Calculated properties

thallium magnesium trifluoride (TlMgF3) (P6_3/mmc), (11-20) face by r2SCAN => γ_surf 0.5 J/m²